Computed values

* α-cristobalite SiO2(101) with 4.9 single silanols per nm², band of the O-H stretch of OH bonded to Hf (the lower in wavenumber of 2 such; one mode per cell) at the reacting site after the step O-HfCl2(OH)* + H2O → O-HfCl(OH)2* + HCl (earlier: HfCl4 binds at O-H and loses Cl as HCl, then H2O replaces the grafted group's Cl with OH, releasing HCl), 1.6 nm² cell: r²SCAN+rVV10 (remark: not checked against measurements; the product may have lower forms) I$_{IR}$ per cell (E ⊥ surface) 21 km/mol